First-principles data

FePtNi14 (space group Amm2, no. 38) by PBEsol -> D(E) averaged from about 0.4 eV below to about 0.4 eV above EF 1.436 states/eV per atom, spin polarization ratio near the Fermi energy -60.39 %, Voigt–Reuss–Hill shear modulus 101.1 GPa, Hill-averaged Young's modulus 264.7 GPa, largest atomic spin magnetic moment 2.760 Bohr magnetons, Poisson's ratio (Hill) 0.309
PuPb (space group Cmmm, no. 65) by PBEsol -> D(E) averaged from about 0.4 eV below to about 0.4 eV above EF 2.785 states/eV per atom, spin polarization ratio near the Fermi energy 85.78 %, Voigt–Reuss–Hill shear modulus 26.87 GPa, Hill-averaged Young's modulus 70.68 GPa, highest Gamma-point phonon wavenumber of the calculated cell 117.5 1/cm, largest atomic spin magnetic moment 5.401 Bohr magnetons